Simulation summary

Within SCAN, Hf2Zr3TaN6 (space group P3m1) is found to have a density of states within about 0.4 eV of the Fermi level of 0.272 states/eV per atom. Co5Ru (space group P-3m1) (biaxial ε∥ = -2.4%, (0001) plane) was studied in GGA-PBE, where its lattice constant a equals 2.505 Å, its lattice constant c equals 24.55 Å, its density equals 9.849 g/cm³, its mean distance to the nearest neighbour equals 2.474 Å, its shortest distance from Ru to its first shell of neighbours equals 2.505 Å and its longest distance from Ru to its first shell of neighbours equals 2.671 Å. monoclinic Mo2ZrO8 (space group C2/c) (biaxially strained by +3% in the (010) plane, cell otherwise fixed) was studied in GGA-PBE, where its mean electron effective mass equals 1.72 electron masses. Within rev-vdW-DF2, VSeTe (space group P-6m2) (biaxial ε∥ = -1.2%, (0001) plane) is found to have a lattice constant a of 3.403 Å, a lattice constant c of 13.24 Å, a density of 6.442 g/cm³, a mean distance to the nearest neighbour of 2.595 Å, a shortest distance from Se to its first shell of neighbours of 2.514 Å and a longest distance from Se to its first shell of neighbours of 2.514 Å.